ZnSeO3 (space group P21/c)
functional: DFT-PBEsol
heat of formation: -1.1 eV/atom
experiment: ZnSeO3 (phase not stated): formation enthalpy -155.9 kcal/mol, or -1.352 eV/atom (298 K)

CaLaH5 (space group R-3m, No. 166)
functional: DFT-r2SCAN
highest Γ-point phonon frequency without LO–TO splitting: 1156 cm-1
ν (strongest IR line): 622 cm-1
fraction of the total IR intensity in the strongest line: 63 %
I_IR of the most intense line: 11957 km/mol per formula unit
volume-normalised total infrared band strength: 220.17 km/mol per Å³

Ca2PdH4 (space group I4/mmm, No. 139)
functional: DFT-r2SCAN
calculated E_g (direct): 0.93 eV

Ra2Ge (space group Fm-3m, No. 225)
functional: DFT-r2SCAN
total magnetic moment per atom: 0.0 Bohr magnetons per atom